Relaxed structures from a DFT study of Ge on As's site at the Ga core of the 90° Shockley partial in GaAs (F-43m)

They can include metastable forms and reference structures, such as a clean host or a free molecule. Learned potentials proposed many of the starting structures, and made any amorphous part.

The defect in the dipole's cell (As287Ga288Ge, charge -1), relaxed in r2SCAN:
576
Lattice="19.6274 -19.6999 0.0151 21.968 19.6999 -0.0305 0 0 16.0337" pbc="T T T"
As 20.433 -16.826 0.01
Ga 22.727 -16 0.011
As 15.681 -13.531 0.01
As 22.626 -13.541 0.007
Ga 18.004 -12.708 0.011
As 10.982 -10.249 0.022
As 17.971 -10.249 0.008
Ga 20.291 -9.433 0.005
As 20.324 -6.974 0.006
As 27.2 -6.989 -0.001
Ga 22.641 -6.151 0.002
Ga 29.503 -6.202 0.018
Ga 8.598 -6.107 0.022
As 8.508 -3.653 0.022
As 15.829 -3.68 -0.001
As 22.763 -3.691 0
As 29.56 -3.743 0.011
Ga 3.812 -2.864 0.016
Ga 18.186 -2.867 -0.001
Ga 25.082 -2.861 -0.007
As 18.541 -0.424 -0.005
Ga 1.11 0.414 0.023
As 35.445 2.829 0.004
As 21.141 2.871 -0.005
As 14.357 2.99 -0.009
Ga 16.633 3.745 0
Ga 23.468 3.708 -0.008
Ga 37.759 3.713 -0.012
As 30.602 6.108 0.03
As 16.709 6.183 0.005
As 23.581 6.163 -0.003
Ga 18.999 6.989 -0.002
Ga 25.909 6.979 0.002
Ga 32.939 6.964 -0.001
As 12.132 9.407 -0.014
As 19.021 9.437 0.002
As 25.946 9.439 -0.001
Ga 14.427 10.201 0.025
Ga 21.317 10.265 -0.007
Ga 28.272 10.266 0.011
As 21.279 12.72 -0.01
As 28.248 12.729 -0.005
Ga 16.685 13.463 -0.01
Ga 23.582 13.545 -0.012
As 23.472 16 -0.022
Ga 18.847 16.799 -0.02
As 3.45 -0.414 0.08
Ga 7.924 0.388 0.061
Ga 30.585 3.623 0.085
As 14.402 12.642 0.067
Ga 31.869 -3.016 0.214
Ga 13.841 0.607 0.268
As 32.426 -0.626 0.721
Ga 11.61 0.557 1.353
As 34.72 -0.614 1.744
Ga 12.183 -6.043 1.935
As 12.234 -3.575 1.865
As 28.79 -0.473 1.948
Ga 24.324 0.427 1.931
As 10.974 2.925 1.882
Ga 8.706 7.009 1.945
As 16.983 -16.816 2.012
Ga 19.29 -15.985 2.016
As 19.172 -13.533 2.012
As 26.046 -13.505 1.985
Ga 14.474 -12.74 2.016
Ga 21.48 -12.716 2.009
As 14.467 -10.26 2.009
As 21.441 -10.261 2.006
As 28.305 -10.258 1.987
Ga 30.614 -9.511 2
Ga 9.817 -9.381 2.03
Ga 16.802 -9.428 2.014
Ga 23.742 -9.433 2.006
As 30.604 -7.082 2.007
As 16.839 -6.961 2.019
As 23.769 -6.98 2.004
As 9.83 -6.895 2.019
Ga 26.072 -6.173 2
Ga 19.176 -6.149 2.011
As 5.026 -3.667 2.026
As 19.303 -3.689 2.016
As 26.165 -3.715 1.997
Ga 35.104 -3.034 2.007
Ga 21.639 -2.856 2
Ga 28.468 -2.931 2.012
Ga 14.669 -2.79 1.977
As 21.972 -0.408 1.982
Ga 17.488 0.404 2.019
Ga 39.273 0.432 1.972
As 4.242 2.868 1.998
As 17.713 2.865 2.003
As 24.635 2.874 1.986
Ga 34.156 3.579 2.009
Ga 20.011 3.695 2.002
Ga 27.006 3.672 1.997
Ga 6.496 3.753 1.958
Ga 13.216 3.806 1.976
As 27.087 6.141 2
As 34.102 6.078 1.995
As 13.27 6.23 2
As 20.126 6.152 2.002
Ga 29.435 6.949 2.04
Ga 15.571 6.98 2.01
Ga 22.431 6.987 2.002
As 15.579 9.418 2.024
As 22.47 9.445 2
As 29.463 9.434 2.015
Ga 17.867 10.239 2.007
Ga 24.784 10.273 2.001
As 17.829 12.687 2.006
As 24.759 12.733 1.995
Ga 20.114 13.524 1.996
Ga 27.079 13.573 2.003
As 20.003 15.977 1.983
Ga 22.284 16.816 1.981
As 21.957 19.273 1.986
Ga 32.888 -6.304 2.114
Ga 7.352 -2.791 2.076
As 15.205 -0.385 2.057
Ga 4.668 0.418 2.066
As 31.708 2.775 2.137
As 32.853 -3.872 2.238
As 7.049 -0.334 2.216
Ga 31.034 0.399 2.451
Ge 11.725 -0.355 3.633
Ga 11.183 -2.695 3.919
As 38.074 -0.429 3.914
Ga 27.645 0.408 3.903
Ga 35.692 0.417 3.881
Ga 9.867 3.79 3.909
As 9.846 6.228 3.94
As 20.442 -16.825 4.018
Ga 22.738 -16 4.02
As 15.678 -13.542 4.015
As 22.621 -13.547 4.013
Ga 18.002 -12.716 4.014
Ga 24.914 -12.725 4.006
As 10.982 -10.258 4.027
As 17.972 -10.258 4.012
As 24.866 -10.277 4.006
Ga 27.16 -9.479 3.997
Ga 13.307 -9.379 4.005
Ga 20.292 -9.44 4.01
As 20.327 -6.982 4.009
As 27.157 -7.044 4.004
As 13.321 -6.895 3.982
Ga 29.466 -6.335 4.01
Ga 22.639 -6.152 4.006
Ga 15.676 -6.099 4.019
Ga 8.666 -6.001 4.029
As 29.459 -3.918 4
As 36.234 -3.768 4.031
As 22.759 -3.697 4.001
As 15.77 -3.635 4.027
As 8.699 -3.511 4.036
Ga 3.786 -2.877 4.019
Ga 25.072 -2.874 3.997
Ga 18.151 -2.845 4.015
As 3.447 -0.422 4.016
As 25.347 -0.42 3.972
Ga 1.131 0.42 3.994
Ga 13.995 0.365 4.045
Ga 20.865 0.418 4.02
As 14.291 2.85 3.958
As 28.148 2.831 4.024
As 21.151 2.87 4.001
As 35.416 2.86 3.996
As 7.575 2.999 3.984
Ga 16.569 3.68 4
Ga 23.48 3.702 3.995
Ga 37.756 3.701 3.978
As 16.681 6.137 4.011
As 23.592 6.163 4
Ga 12.136 7.011 4
Ga 18.977 6.96 4.005
Ga 25.921 6.987 4.001
Ga 32.941 6.952 4.008
As 12.127 9.441 4.008
As 19.009 9.413 4.006
As 25.965 9.455 4.001
Ga 14.436 10.191 4.037
Ga 21.305 10.251 4.005
Ga 28.296 10.3 4.01
As 21.269 12.706 4
As 28.301 12.779 4
Ga 16.685 13.481 4.018
Ga 23.571 13.533 3.997
As 23.454 15.987 3.987
Ga 18.849 16.818 3.98
As 18.52 -0.403 4.069
Ga 30.568 3.616 4.132
As 30.596 6.101 4.073
As 14.42 12.622 4.078
Ga 31.668 -3.043 4.241
Ga 8.097 0.613 4.32
As 31.155 -0.638 4.767
Ga 10.355 0.599 5.338
As 28.852 -0.62 5.762
As 34.776 -0.478 5.928
Ga 39.25 0.42 5.928
As 10.927 2.936 5.914
As 16.96 -16.824 6.016
Ga 19.275 -15.997 6.02
As 19.163 -13.541 6.021
As 26.045 -13.506 6.024
Ga 14.511 -12.698 6.018
Ga 21.473 -12.725 6.019
As 21.432 -10.268 6.017
As 28.307 -10.261 6.001
As 14.486 -10.233 6.005
Ga 30.609 -9.487 6.028
Ga 9.818 -9.387 6.031
Ga 16.817 -9.419 6.014
Ga 23.734 -9.444 6.008
As 30.602 -7.055 6.038
As 16.854 -6.961 6.007
As 23.755 -6.994 6.011
As 9.829 -6.901 6.029
Ga 26.058 -6.202 6.01
Ga 19.186 -6.149 6.011
Ga 12.18 -6.048 6.015
As 26.126 -3.755 6.009
As 4.995 -3.701 6.016
As 19.314 -3.694 6.005
As 12.223 -3.576 5.996
Ga 28.424 -3.025 5.984
Ga 21.649 -2.863 6.008
Ga 35.077 -2.943 6.018
Ga 7.307 -2.821 6.008
As 21.988 -0.416 6.015
Ga 24.303 0.439 5.996
As 4.239 2.873 6.013
As 17.694 2.862 6.009
As 24.619 2.884 6.007
Ga 13.223 3.703 5.958
Ga 20.007 3.684 6.003
Ga 26.973 3.701 6.001
Ga 34.235 3.694 6.038
Ga 6.506 3.752 6.014
As 20.12 6.145 6.008
As 13.255 6.158 5.989
As 27.076 6.161 6.013
As 34.155 6.156 6.011
Ga 8.711 6.998 5.96
Ga 15.55 6.954 6.015
Ga 22.429 6.975 6.004
Ga 29.419 6.976 6.049
As 15.572 9.399 6.038
As 22.466 9.433 6.006
As 29.456 9.451 6.023
Ga 17.865 10.219 6.011
Ga 24.78 10.257 6.005
As 17.837 12.666 6.01
As 24.747 12.715 6
Ga 20.114 13.529 6.002
Ga 27.063 13.546 5.997
As 20.003 15.987 5.989
Ga 22.287 16.826 5.99
As 21.974 19.286 5.964
Ga 32.897 -6.292 6.091
Ga 14.629 -2.773 6.056
As 6.745 -0.412 6.101
Ga 4.472 0.407 6.058
Ga 17.325 0.413 6.074
As 32.865 -3.857 6.172
As 14.945 -0.325 6.189
As 31.908 2.827 6.151
Ga 32.549 0.444 6.458
As 10.188 -0.382 7.644
Ga 10.821 -2.769 7.901
As 25.507 -0.419 7.937
Ga 27.898 0.42 7.897
Ga 35.929 0.392 7.885
Ga 9.873 3.781 7.928
As 20.432 -16.826 8.027
Ga 22.726 -16 8.024
As 15.682 -13.531 8.027
As 22.625 -13.541 8.023
Ga 18.004 -12.709 8.027
Ga 24.908 -12.68 8.014
As 10.982 -10.25 8.039
As 17.971 -10.249 8.023
As 24.878 -10.236 8.015
Ga 13.319 -9.416 8.017
Ga 20.291 -9.433 8.021
Ga 27.182 -9.438 8.004
As 20.325 -6.975 8.021
As 27.2 -6.989 8.015
As 13.359 -6.949 7.993
Ga 22.641 -6.152 8.018
Ga 29.503 -6.202 8.034
Ga 8.598 -6.11 8.033
Ga 15.705 -6.136 8.017
As 36.226 -3.794 8.005
As 8.506 -3.656 8.034
As 15.831 -3.682 8.008
As 22.764 -3.691 8.015
As 29.56 -3.743 8.028
Ga 3.809 -2.866 8.031
Ga 18.189 -2.868 8.016
Ga 25.082 -2.861 8.008
As 18.543 -0.424 8.018
As 38.224 -0.436 7.965
Ga 1.102 0.414 8.04
Ga 20.857 0.42 8.002
As 35.446 2.828 8.021
As 7.631 2.876 7.998
As 21.142 2.871 8.012
As 28.185 2.859 7.982
As 14.354 2.998 8.002
Ga 16.635 3.744 8.012
Ga 23.469 3.708 8.01
Ga 37.759 3.712 8.004
As 30.602 6.108 8.048
As 9.837 6.214 7.966
As 16.708 6.182 8.02
As 23.581 6.163 8.014
Ga 12.138 6.976 7.989
Ga 18.999 6.988 8.014
Ga 25.909 6.978 8.019
Ga 32.94 6.963 8.017
As 12.132 9.409 8.003
As 19.02 9.436 8.019
As 25.946 9.439 8.015
Ga 14.427 10.202 8.041
Ga 21.316 10.263 8.01
Ga 28.272 10.265 8.027
As 21.277 12.719 8.008
As 28.247 12.728 8.011
Ga 16.685 13.463 8.007
Ga 23.58 13.543 8.005
As 23.47 15.999 7.996
Ga 18.847 16.799 7.997
As 3.439 -0.417 8.095
Ga 7.902 0.391 8.08
Ga 30.586 3.623 8.102
As 14.402 12.643 8.084
Ga 31.869 -3.015 8.23
Ga 13.892 0.609 8.27
As 32.426 -0.626 8.737
Ga 11.646 0.604 9.313
As 34.721 -0.614 9.761
As 12.243 -3.566 9.866
Ga 24.329 0.428 9.949
As 10.97 2.929 9.91
As 16.983 -16.816 10.028
Ga 19.289 -15.985 10.032
As 19.172 -13.533 10.028
As 26.045 -13.507 10.004
Ga 14.475 -12.744 10.034
Ga 21.479 -12.716 10.025
As 14.47 -10.264 10.028
As 21.441 -10.261 10.022
As 28.303 -10.254 10.007
Ga 30.614 -9.51 10.017
Ga 9.819 -9.382 10.047
Ga 16.805 -9.431 10.031
Ga 23.742 -9.433 10.022
As 30.604 -7.081 10.024
As 16.843 -6.965 10.035
As 23.769 -6.98 10.02
As 9.831 -6.893 10.034
Ga 19.179 -6.152 10.028
Ga 26.072 -6.173 10.016
Ga 12.184 -6.045 9.958
As 5.024 -3.669 10.044
As 19.308 -3.692 10.031
As 26.166 -3.715 10.013
Ga 35.104 -3.033 10.024
Ga 21.643 -2.857 10.017
Ga 28.469 -2.931 10.029
Ga 14.687 -2.808 9.993
As 28.791 -0.473 9.965
As 21.978 -0.409 10.001
Ga 17.501 0.407 10.045
Ga 39.27 0.431 9.989
As 4.237 2.87 10.015
As 17.714 2.866 10.018
As 24.637 2.875 10.003
Ga 34.156 3.578 10.026
Ga 20.015 3.696 10.019
Ga 27.008 3.673 10.014
Ga 6.494 3.75 9.973
Ga 13.213 3.813 9.983
As 27.088 6.142 10.017
As 34.102 6.077 10.012
As 13.268 6.235 10.017
As 20.126 6.152 10.019
Ga 8.701 7.015 9.964
Ga 15.571 6.979 10.025
Ga 22.432 6.987 10.019
As 15.578 9.417 10.041
As 22.47 9.445 10.018
As 29.464 9.436 10.031
Ga 17.867 10.238 10.024
Ga 24.784 10.273 10.018
As 17.828 12.686 10.023
As 24.759 12.733 10.013
Ga 20.113 13.523 10.013
Ga 27.079 13.572 10.018
As 20.001 15.976 10.001
Ga 22.282 16.815 9.998
As 21.953 19.272 10.004
Ga 32.888 -6.303 10.131
Ga 7.348 -2.791 10.08
As 15.21 -0.398 10.073
Ga 4.641 0.419 10.083
Ga 29.436 6.95 10.058
As 7.018 -0.34 10.223
As 31.709 2.774 10.154
As 32.853 -3.871 10.254
Ga 31.035 0.399 10.468
As 11.761 -0.36 11.643
Ga 11.203 -2.749 11.93
As 38.073 -0.43 11.932
Ga 27.648 0.408 11.92
Ga 35.692 0.416 11.898
Ga 9.861 3.797 11.939
As 20.44 -16.824 12.035
Ga 22.734 -15.997 12.038
As 15.679 -13.545 12.032
As 22.619 -13.546 12.03
Ga 18.003 -12.718 12.031
Ga 24.911 -12.725 12.023
As 10.983 -10.258 12.044
As 17.974 -10.26 12.029
As 24.865 -10.276 12.024
Ga 27.158 -9.475 12.014
Ga 13.308 -9.383 12.022
Ga 20.293 -9.441 12.027
As 20.33 -6.984 12.026
As 27.156 -7.041 12.021
As 13.327 -6.897 11.999
Ga 29.466 -6.334 12.027
Ga 22.641 -6.153 12.022
Ga 15.684 -6.106 12.037
Ga 8.678 -5.994 12.045
As 29.459 -3.918 12.017
As 36.233 -3.768 12.048
As 22.761 -3.697 12.018
As 15.781 -3.641 12.045
As 8.703 -3.488 12.049
Ga 3.785 -2.877 12.037
Ga 25.074 -2.874 12.014
Ga 18.162 -2.848 12.032
As 3.438 -0.423 12.037
As 25.351 -0.42 11.989
Ga 1.124 0.42 12.013
Ga 20.873 0.419 12.037
As 28.149 2.832 12.041
As 14.284 2.868 11.974
As 21.154 2.872 12.019
As 35.416 2.859 12.014
As 7.573 2.999 12.003
Ga 16.578 3.678 12.018
Ga 23.484 3.704 12.011
Ga 37.756 3.699 11.995
As 16.679 6.135 12.028
As 9.844 6.232 11.957
As 23.595 6.166 12.017
Ga 12.135 7.012 12.019
Ga 18.976 6.958 12.022
Ga 25.924 6.991 12.018
Ga 32.942 6.951 12.026
As 12.126 9.442 12.025
As 19.008 9.412 12.023
As 25.97 9.46 12.018
Ga 21.305 10.25 12.022
Ga 28.301 10.307 12.027
As 21.269 12.706 12.017
As 28.308 12.789 12.017
Ga 16.685 13.48 12.035
Ga 23.571 13.533 12.014
As 23.454 15.986 12.004
Ga 18.848 16.818 11.997
As 18.526 -0.405 12.089
Ga 14.06 0.391 12.065
Ga 30.569 3.616 12.149
As 30.597 6.102 12.09
Ga 14.435 10.191 12.054
As 14.419 12.621 12.094
Ga 31.668 -3.043 12.258
Ga 8.071 0.607 12.298
As 31.156 -0.638 12.785
Ga 10.308 0.593 13.332
As 28.853 -0.62 13.779
As 34.776 -0.479 13.946
Ga 39.25 0.419 13.946
As 10.938 2.92 13.921
As 16.96 -16.825 14.034
Ga 19.274 -15.997 14.038
As 19.162 -13.542 14.039
As 26.044 -13.506 14.041
Ga 14.512 -12.702 14.034
Ga 21.472 -12.725 14.037
As 21.432 -10.268 14.035
As 28.306 -10.257 14.017
As 14.489 -10.237 14.02
Ga 30.608 -9.486 14.046
Ga 9.82 -9.385 14.048
Ga 16.819 -9.422 14.031
Ga 23.733 -9.443 14.026
As 16.857 -6.963 14.026
As 23.755 -6.993 14.029
As 9.831 -6.896 14.048
Ga 19.189 -6.151 14.028
Ga 26.058 -6.201 14.028
Ga 12.181 -6.047 14.025
As 26.127 -3.754 14.027
As 5.002 -3.696 14.033
As 19.318 -3.696 14.025
As 12.233 -3.562 14.023
Ga 28.425 -3.024 14.002
Ga 21.651 -2.863 14.025
Ga 35.076 -2.943 14.035
Ga 7.313 -2.806 14.036
As 21.992 -0.417 14.031
Ga 24.307 0.44 14.012
As 4.236 2.875 14.03
As 17.694 2.862 14.028
As 24.62 2.885 14.024
Ga 13.23 3.705 13.992
Ga 20.008 3.684 14.02
Ga 26.975 3.702 14.018
Ga 6.504 3.751 14.037
As 20.121 6.145 14.025
As 13.254 6.158 14.006
As 27.077 6.163 14.03
As 34.156 6.155 14.028
Ga 8.708 7.003 13.978
Ga 15.551 6.953 14.034
Ga 22.43 6.976 14.021
As 22.467 9.435 14.023
As 29.458 9.454 14.04
Ga 17.864 10.218 14.028
Ga 24.782 10.259 14.022
As 17.836 12.666 14.026
As 24.751 12.718 14.016
Ga 20.113 13.528 14.019
Ga 27.068 13.551 14.015
As 20.003 15.987 14.006
Ga 22.286 16.825 14.007
As 21.973 19.285 13.985
As 30.601 -7.055 14.055
Ga 32.896 -6.292 14.109
Ga 14.645 -2.776 14.073
As 6.753 -0.397 14.113
Ga 4.473 0.411 14.072
Ga 17.322 0.414 14.087
Ga 34.235 3.694 14.055
Ga 29.421 6.978 14.066
As 15.571 9.397 14.054
As 32.865 -3.857 14.189
As 14.932 -0.327 14.217
As 31.908 2.826 14.168
Ga 32.549 0.444 14.475
As 10.211 -0.383 15.63
Ga 10.826 -2.768 15.94
Ga 27.897 0.42 15.915
Ga 35.929 0.392 15.902
Ga 9.877 3.773 15.944
Ga 24.908 -12.679 16.032
As 24.878 -10.235 16.031
Ga 13.319 -9.415 16.027
Ga 27.182 -9.438 16.022
As 13.359 -6.949 16.004
Ga 15.704 -6.134 16.032
As 36.225 -3.795 16.021
As 25.507 -0.419 15.955
As 38.224 -0.436 15.984
Ga 20.855 0.421 16.013
As 7.633 2.875 16.016
As 28.185 2.859 15.999
As 9.838 6.209 15.974
Ga 12.138 6.973 16.01
